DFT results

Crystal & Symmetry & Theory & Result \\
\hline
AlSiTe$_{3}$ & P$\bar{3}$1m & r2SCAN+D4 & formation energy -0.3 eV/atom \\
RbZnSb3O6 & P3 & r²SCAN & magnetization M 0.0 μB per atom \\